(010) Cd5SeTe4 surface (R3m, rhombohedral), 9.3 Å slab by PBEsol => VBM depth below vacuum 5.38 eV
In3GaSe3S (Pm), sheet, 1 layer by HSE06@PBE => VBM depth below vacuum 6.49 eV